Compound; System; Method; Result
EtOH adsorbed on bare NiAl(110); coverage 1.08 per nm², intact; r2SCAN+rVV10; "E_def,surf 0.07 eV; molecular deformation energy on adsorption 0.06 eV; ΔE_int of the deformed adsorbate and slab -1.01 eV; nonlocal vdW term of the adsorption energy -0.24 eV"
hydroxylated α-Al2O3(0001) surface with 15.3 bridging OH groups per nm²; "band of the Al-O stretch of OH bonded to two Al (mixed with the bend of OH bonded to two Al; motion of the slab's own bonds; 5 modes per cell) at the reacting site before the step O-H* + O-HfCl3* → (O)2HfCl2* + HCl (earlier: HfCl4 binds at O-H and loses Cl as HCl), 1.4 nm² cell"; rev-vdW-DF2; average length of the stretching bonds 1.815 Å